amorphous gallium zinc oxide with an atomic Ga:Zn ratio of 1:2, Zn atom (bonded to 3 O and 1 H; to 4 O without the defect; 1.73 Å from the defect) at an O vacancy with one H 4.0 Å away (charge -1; as H on metal; the missing O was bonded to 1 Ga and 2 Zn; the metals nearest to the vacant site are Zn at 1.4 Å, Zn at 1.7 Å, Ga at 2.1 Å, Ga at 3.1 Å and Zn at 3.2 Å) | r²SCAN (remark: such values missed their lab check; a learned potential made the glass; metals trap two of the electrons, and in HSE06 such forms are almost never as stable as charge +1) | ⁶⁷Zn quadrupolar coupling constant C_Q -10.0 MHz | asymmetry parameter η of the electric field gradient tensor 0.66
amorphous gallium zinc oxide with an atomic Ga:Zn ratio of 1:1, Zn atom (bonded to 4 O; 3.76 Å from the defect) at an O vacancy (charge 0; the missing O was bonded to 1 Ga and 2 Zn; nearest metals Ga at 1.5 Å, Zn at 1.6 Å, Zn at 1.8 Å, Zn at 2.9 Å and Zn at 3.8 Å) | LAK on r²SCAN geometries (remark: such values missed their lab check; a learned potential made the glass; the sign means little, as η is near 1) | ⁶⁷Zn quadrupolar coupling constant C_Q -10.6 MHz
amorphous In-Zn oxide (In:Zn = 1:5), Zn atom (bonded to 4 O; 2.36 Å from the defect) at an O vacancy holding two H (charge +2; as one H on metal and a hydroxyl; the missing O was bonded to 2 In and 2 Zn; nearest metals Zn at 1.9 Å, Zn at 1.9 Å, In at 2.6 Å, In at 2.9 Å and Zn at 3.3 Å) | HSE06 on r²SCAN geometries (remark: such values missed their lab check; a learned potential made the glass; the sign means little, as η is near 1) | ⁶⁷Zn quadrupolar coupling constant C_Q 13.5 MHz
amorphous InGaZnO4 (cooled at 3 K/ps), Zn atom (bonded to 5 O at 1.91 to 2.43 Å), defect-free, quenched sample 6 | HSE06 on r²SCAN geometries (remark: such values missed their lab check; a learned potential made the glass) | ⁶⁷Zn quadrupolar coupling constant C_Q -34.5 MHz
amorphous indium zinc oxide with an atomic In:Zn ratio of 1:3, Zn atom (bonded to 4 O; 3.44 Å from the defect) at an O vacancy holding one H (charge +1; as H on metal; the missing O was bonded to 1 In and 3 Zn; nearest metals Zn at 2.0 Å, Zn at 2.1 Å, In at 2.4 Å, Zn at 2.8 Å and Zn at 3.4 Å) | HSE06 on r²SCAN geometries (remark: such values missed their lab check; a learned potential made the glass) | ⁶⁷Zn quadrupolar coupling constant C_Q 10.9 MHz
amorphous indium zinc oxide with an atomic In:Zn ratio of 1:2, Zn atom (neighbours O at 1.98, 1.99 and 2.01 Å; H at 1.76 Å; nearest metal Zn at 2.96 Å; 1.76 Å from the defect) at an O vacancy holding two H (charge +2; as one H on metal and a hydroxyl; the missing O was bonded to 1 In and 3 Zn; nearest metals Zn at 1.9 Å, Zn at 2.0 Å, In at 2.2 Å, Zn at 2.2 Å and Zn at 2.8 Å) | r²SCAN (remark: such values missed their lab check; a learned potential made the glass) | ⁶⁷Zn quadrupolar coupling constant C_Q -17.0 MHz | asymmetry parameter η of the electric field gradient tensor 0.72
amorphous In-Ga-Zn oxide (In:Ga:Zn = 1:1:2), Zn atom (bonded to 4 O; 3.23 Å from the defect) at an O vacancy (charge +2; the missing O was bonded to 2 In and 2 Zn; nearest metals Zn at 2.3 Å, In at 2.3 Å, In at 2.3 Å, Zn at 2.8 Å and Zn at 3.2 Å) | LAK on r²SCAN geometries (remark: such values missed their lab check; a learned potential made the glass; the sign means little, as η is near 1) | ⁶⁷Zn quadrupolar coupling constant C_Q 23.3 MHz
amorphous indium zinc oxide with an atomic In:Zn ratio of 5:1, Zn atom (bonded to 4 O at 1.95 to 2.05 Å), defect-free, quenched sample 7 | r²SCAN (remark: such values missed their lab check; a learned potential made the glass) | ⁶⁷Zn quadrupolar coupling constant C_Q 20.9 MHz | asymmetry parameter η of the electric field gradient tensor 0.18
amorphous indium gallium zinc oxide with an atomic ratio of In:Ga:Zn = 3:1:2, Zn atom (bonded to 4 O; 2.83 Å from the defect) at interstitial H (charge +1; as a hydroxyl; nearest metals Zn at 2.4 Å, Zn at 2.5 Å, Zn at 2.7 Å, Zn at 2.8 Å and Ga at 3.1 Å) | HSE06 on r²SCAN geometries (remark: such values missed their lab check; a learned potential made the glass) | ⁶⁷Zn quadrupolar coupling constant C_Q -14.6 MHz
amorphous In-Ga-Zn oxide (In:Ga:Zn = 2:1:3), Zn atom (bonded to 4 O; 2.36 Å from the defect) at interstitial H (charge +1; as a hydroxyl; nearest metals Zn at 2.4 Å, Zn at 2.5 Å, In at 2.5 Å, Ga at 2.7 Å and In at 2.7 Å) | HSE06 on r²SCAN geometries (remark: such values missed their lab check; a learned potential made the glass; includes a lasting rearrangement of the glass) | ⁶⁷Zn quadrupolar coupling constant C_Q -21.5 MHz
amorphous indium gallium zinc oxide with an atomic ratio of In:Ga:Zn = 1:4:1, Zn atom (bonded to 5 O at 1.95 to 2.22 Å), defect-free, quenched sample 4 | HSE06 on r²SCAN geometries (remark: such values missed their lab check; a learned potential made the glass) | ⁶⁷Zn quadrupolar coupling constant C_Q 21.2 MHz
amorphous indium gallium zinc oxide with an atomic ratio of In:Ga:Zn = 1:3:6, Zn atom (bonded to 4 O; 3.07 Å from the defect) at an O vacancy holding one H (charge -1; as H on metal; the missing O was bonded to 4 Zn; nearest metals Zn at 1.6 Å, Zn at 1.8 Å, Zn at 1.8 Å, Zn at 2.3 Å and Zn at 3.1 Å) | HSE06 on r²SCAN geometries (remark: such values missed their lab check; a learned potential made the glass; metals trap two of the electrons, and in HSE06 such forms are almost never as stable as charge +1) | ⁶⁷Zn quadrupolar coupling constant C_Q 18.5 MHz
amorphous indium gallium zinc oxide with an atomic ratio of In:Ga:Zn = 3:2:1, Zn atom (bonded to 5 O; 3.80 Å from the defect) at an O vacancy with one H 2.8 Å away (charge -1; as H on metal; the missing O was bonded to 4 In; the metals nearest to the vacant site are In at 1.7 Å, In at 2.0 Å, In at 2.2 Å, In at 2.4 Å and Ga at 3.4 Å) | LAK on r²SCAN geometries (remark: such values missed their lab check; a learned potential made the glass; it may ionize in a larger cell; metals trap two of the electrons, and in HSE06 such forms are almost never as stable as charge +1) | ⁶⁷Zn quadrupolar coupling constant C_Q 16.2 MHz
amorphous indium gallium zinc oxide with an atomic ratio of In:Ga:Zn = 5:1:6, Zn atom (bonded to 4 O at 1.94 to 2.07 Å), defect-free, quenched sample 7 | HSE06 on r²SCAN geometries (remark: such values missed their lab check; a learned potential made the glass) | ⁶⁷Zn quadrupolar coupling constant C_Q 27.3 MHz
amorphous indium zinc oxide with an atomic In:Zn ratio of 2:1, Zn atom (bonded to 4 O at 1.86 to 2.11 Å), defect-free, quenched sample 6 | HSE06 on r²SCAN geometries (remark: such values missed their lab check; a learned potential made the glass) | ⁶⁷Zn quadrupolar coupling constant C_Q -37.6 MHz
amorphous indium gallium zinc oxide with an atomic ratio of In:Ga:Zn = 1:1:4, Zn atom (bonded to 4 O; 3.77 Å from the defect) at interstitial H (charge +1; as a hydroxyl; nearest metals Zn at 2.3 Å, Ga at 2.6 Å, Ga at 2.7 Å, In at 2.9 Å and Zn at 2.9 Å) | r²SCAN (remark: such values missed their lab check; a learned potential made the glass) | ⁶⁷Zn quadrupolar coupling constant C_Q -21.0 MHz | asymmetry parameter η of the electric field gradient tensor 0.50